First-principles data

At the MACE-MPA-0 (machine-learned potential) level, Ge4SSr2Te5 (space group C2/m) shows a formation energy of -0.60 eV atom⁻¹.